formula  symmetry  system  theory  MLIP ordering energy (MLIP-relaxed cells, no DFT relaxation) [meV atom⁻¹]
ordered La3In0.5Ga0.5  P4/mmm, tetragonal  pair: Ga In  a learned potential, in random cells that it relaxed and DFT didn't  0.0